DFT results

r2SCAN+rVV10 predicts that a (1 0 0)-oriented PdCs2Te2 surface in No. 71 has a surface energy of 0.41 J/m2.

r²SCAN predicts that a (1 0 2)-oriented Rh5La6 surface in No. 38 has a surface energy of 0.80 J/m2.